Calculated properties

Calculations on gaseous Fe(CO)4(PF3)⁺ (doublet, cation of: tetracarbonyl(trifluorophosphine)iron) with ωB97X-D3(BJ) yield a Hirshfeld charge on the Fe atom of 0.02 e, a Hirshfeld charge on each carbonyl ligand of 0.19 e, a Hirshfeld charge on the trifluorophosphine ligand of 0.24 e, a Hirshfeld spin population on the Fe atom of 0.85, a Hirshfeld spin population on each carbonyl ligand of 0.03 and a Hirshfeld spin population on the trifluorophosphine ligand of 0.02.